| Crystal | Space group | Case | Functional | Remark | Result |
|---|---|---|---|---|---|
| amorphous InGaZnO4 | - | H atom (neighbours Zn at 1.61 Å (which has 4 O), Zn at 1.77 Å (4 O); nearest O at 2.41 and 2.44 Å) at interstitial H (charge -1; as H on metal; nearest metals Zn at 1.6 Å, Zn at 1.8 Å, In at 2.7 Å, In at 2.7 Å and Zn at 3.2 Å) | HSE06 on r²SCAN geometries | such values missed their lab check, which had only other elements; a learned potential made the glass; usually not the lowest form at this charge; includes a lasting rearrangement of the glass | quadrupole coupling C_Q of ²H 0.065 MHz; field-gradient asymmetry η 0.33 |
| clean TiN (100) facet | - | reaction H2 → H* + H* (with one H going to the surface's N), A = 1.16 nm² per cell | RPBE//r²SCAN+rVV10 | not checked against measurements | reaction energy (from the separated reactants to the adsorbed products) 0.95 eV |
| Rh | Fm3̄m, cubic | Cl interstitial at the 1/2⟨110⟩ edge dislocation, b = 1/2⟨110⟩, ξ ∥ ⟨112⟩, (111) glide plane, defect repeated periodically every 9.3 Å along the line | RPBE on PBEsol geometries | the same calculation in r2SCAN missed its lab check in other metals | binding energy to the dislocation (positive if they attract) 3.31 eV |
| gaseous VMe3⁻ | - | quartet, anion of: trimethylvanadium | ωB97X-D3(BJ) | - | V-C distance (center to ligand) 2.160 Å; C-V-C angle 116 degrees |
| the gas-phase dissociative electron attachment e⁻ + RuF(CO)3 → Ru(CO)3⁻ + F | - | - | B2GP-PLYP-D3(BJ)//ωB97X-D3(BJ) | not checked against measurements | thermochemical threshold energy at 0 K 1.94 eV |
| N-for-O substitution in amorphous In-Zn oxide with 2 In to every 1 Zn | - | - | DFT-HSE06 | a learned potential made the glass; not checked against measurements, and a related check on crystals missed; a single hole may be bound too weakly | standard deviation over sites of the transition level (+1/0) 0.47 eV; standard deviation over sites of the transition level (0/-1) 0.29 eV; standard deviation over sites of the transition level above valence band (+1/0) 0.45 eV; standard deviation over sites of the transition level above valence band (0/-1) 0.29 eV |
| α-cristobalite SiO2(101) with 4.9 single silanols per nm² | - | reaction O-Si(nPr)Cl2* + H → O-SiCl2* + C3H8 (ligand's removal by a hydrogen atom; following O-H* + Si(nPr)Cl3 → O-Si(nPr)Cl2* + HCl; the grafted Si is bonded to one O of the surface), 1.63 nm² cell | transition-state theory on rev-vdW-DF2//r²SCAN+rVV10 | not checked against measurements | log10 of the rate of crossing the barrier in s⁻¹ (from the gas at 1 Torr, per free site, 100 °C) -6.4; log10 of the rate of crossing the barrier in s⁻¹ (from the gas at 1 Torr, per free site, 200 °C) -3.9; log10 of the rate of crossing the barrier in s⁻¹ (from the gas at 1 Torr, per free site, 300 °C) -2.2; log10 of the rate of crossing the barrier in s⁻¹ (from the gas at 1 Torr, per free site, 400 °C) -1.1 |
| amorphous In-Ga mixed oxide with a molar In-to-Ga ratio of 3:1 | - | O atom (bonded to 3 In and 1 Ga; 3.84 Å from the defect) at interstitial H (charge -1; as a hydroxyl; nearest metals In at 2.7 Å, In at 2.7 Å, In at 2.7 Å, In at 2.8 Å and In at 2.9 Å) | LAK on r²SCAN geometries | such values missed their lab check; a learned potential made the glass; it may ionize in a larger cell; metals trap two of the electrons, and in HSE06 such forms are almost never as stable as charge +1 | quadrupole coupling C_Q of ¹⁷O -2.20 MHz |